Q: What does GGA-PBEsol give for the zirconium tungsten molybdenum nitride ZrWMo₂N₄ in P2/m (-1% (010) biaxial strain)?
A: The density of states within about 0.2 eV of the Fermi level is 0.436 states/eV per atom, the energy relative to the unstrained cell is 4.692 meV/atom and the mean in-plane stress, positive in tension is -7.002 GPa.

Task: estimate the LDA result for InGaAsSb in C2/m.
Answer: density of states within about 0.2 eV of the Fermi level 0.381 states/eV per atom

Task: estimate the TPSS result for zeta′-SnAu₅.
Answer: density of states within about 0.2 eV of the Fermi level 0.284 states/eV per atom

Q: What does GGA-PBEsol give for the Co-Ag-Al compound CoAgAl₂ in P4mm (in the CoCuAl₂ lattice)?
A: The density of states within about 0.2 eV of the Fermi level is 0.451 states/eV per atom, the mean Fermi velocity is 4.280 10⁵ m/s, the spin polarisation near the Fermi level is -13.70 % and the largest spin moment on one atom is 0.677 μB.

Task: estimate the GGA-PBE result for body-centered cubic elemental tin.
Answer: density of states within about 0.2 eV of the Fermi level 0.571 states/eV per atom, mean Fermi velocity 14.97 10⁵ m/s, elastic constant C11 32.33 GPa, elastic constant C12 51.49 GPa and elastic constant C44 13.63 GPa

Task: estimate the r²SCAN result for Ti₂NbSi₂Ge in P2/m (biaxially strained by +4.5% in the (001) plane, cell otherwise fixed).
Answer: density of states within about 0.2 eV of the Fermi level 0.475 states/eV per atom, energy relative to the unstrained cell 57.60 meV/atom and mean in-plane stress, positive in tension 12.21 GPa

Q: What does GGA-PBEsol give for the chromium nickel fluoride CrNiF₄ in Cmmm (remark: not the ground state)?
A: The density of states within about 0.2 eV of the Fermi level is 0.652 states/eV per atom and the spin polarisation near the Fermi level is -50.54 %.

Q: What does revPBE give for potassium hexachlorotantalate(IV) in Fm-3m?
A: The density of states within about 0.2 eV of the Fermi level is 0.804 states/eV per atom.

Task: estimate the LDA result for fcc tantalum metal.
Answer: density of states within about 0.2 eV of the Fermi level 1.196 states/eV per atom and mean Fermi velocity 5.856 10⁵ m/s

Task: estimate the r²SCAN result for the Fe-Ni compound Fe₃Ni₂ in C2/m (under uniaxial strain of -2.25% in the [001] direction).
Answer: density of states within about 0.2 eV of the Fermi level 0.801 states/eV per atom, spin polarisation near the Fermi level -67.50 %, largest spin moment on one atom 2.867 μB, energy relative to the unstrained cell 7.015 meV/atom and uniaxial stress, positive in tension -9.155 GPa
In experiments on unstrained Fe0.6Ni0.4 (alloy, Fm-3m), the ordered moment is 2.44 μB (polycrystal, for Fe, 298 K, disordered, neutron scattering).

Task: estimate the LDA result for B2NSb in P3m1.
Answer: density of states within about 0.2 eV of the Fermi level 0.231 states/eV per atom and mean Fermi velocity 4.206 10⁵ m/s

Task: estimate the GGA-PBE result for the Ta-Zr-W-Al compound TaZr₂W₄Al in P4/mmm (in the TaNb₂W₄Al lattice).
Answer: density of states within about 0.2 eV of the Fermi level 1.016 states/eV per atom

Task: estimate the GGA-PBEsol result for the magnesium copper sulfide Mg₃CuS₄ in P-6m2 (remark: doubtful).
Answer: density of states within about 0.2 eV of the Fermi level 0.365 states/eV per atom and largest spin moment on one atom 0.365 μB

Task: estimate the WC result for the lead germanide PbGe in F-43m (+1.5% (110) biaxial strain).
Answer: density of states within about 0.2 eV of the Fermi level 0.216 states/eV per atom and mean Fermi velocity 7.877 10⁵ m/s

Task: estimate the PBE+D2 result for ferrous sulfide in P6₃/mmc.
Answer: density of states within about 0.2 eV of the Fermi level 0.995 states/eV per atom and mean Fermi velocity 2.679 10⁵ m/s

Q: What does GGA-PBEsol give for CrVHfN3 in I4mm (remark: doubtful)?
A: The density of states within about 0.2 eV of the Fermi level is 0.507 states/eV per atom, the spin polarisation near the Fermi level is -27.34 % and the largest spin moment on one atom is 2.195 μB.

Task: estimate the AM05 result for PdNiGeSi in Pmm2.
Answer: density of states within about 0.2 eV of the Fermi level 0.295 states/eV per atom and mean Fermi velocity 6.481 10⁵ m/s

Q: What does LDA give for the strontium titanium hafnium oxide SrTi₂HfO₆ in R32?
A: The density of states within about 0.2 eV of the Fermi level is 0.544 states/eV per atom, the spin polarisation near the Fermi level is 16.84 % and the largest spin moment on one atom is 0.384 μB.

Q: What does GGA-PBEsol give for the In-Cu-Sn compound InCuSn₂ in P-6m2?
A: The density of states within about 0.2 eV of the Fermi level is 0.454 states/eV per atom.

Task: estimate the SCAN result for Cu2MgSnS4 in P-3m1 (at 6 GPa).
Answer: density of states within about 0.2 eV of the Fermi level 0.448 states/eV per atom

Task: estimate the GGA-PBE result for TaOS in Pmn21.
Answer: density of states within about 0.2 eV of the Fermi level 0.512 states/eV per atom

Q: What does GGA-PBEsol give for the Fe-Co-Pt-Au compound Fe₂Co₂PtAu₃ in P4mm?
A: The density of states within about 0.2 eV of the Fermi level is 0.614 states/eV per atom, the spin polarisation near the Fermi level is -51.90 % and the largest spin moment on one atom is 3.025 μB.

Task: estimate the GGA-PBE result for Cd₃B₂Pb₃C₂ in P-6m2 (at p = 12 GPa).
Answer: density of states within about 0.2 eV of the Fermi level 0.335 states/eV per atom

Task: estimate the GGA-PBEsol result for rutile VO2 in P42/mnm (at 5 GPa).
Answer: density of states within about 0.2 eV of the Fermi level 0.824 states/eV per atom